- InP(110), clean surface, band of the Hf-P stretch of P bonded to Hf and three In (mixed with the symmetric Hf-Cl stretch of Cl bonded to Hf and In; motion of the slab's own bonds; one mode per cell) at the reacting site after the step HfCl4 → HfCl3* + Cl*, 1.5 nm² cell: r²SCAN+rVV10 (remark: noisy force constants; the product may have lower forms) bond-projected interatomic force constant in Cartesian coordinates 9.6 eV/Å², share of the assigned vibration in the band 44 %
- AlN(0001) with Al on-top site coverages θ(OH) = 0.75 and θ(H2O) = 0.25, band of the O-H stretch of OH bonded to Al (one mode per cell), 1.0 nm² cell: r²SCAN+rVV10 (remark: the slab has an unscreened polarization field; noisy force constants) bond-projected interatomic force constant in Cartesian coordinates 49.5 eV/Å²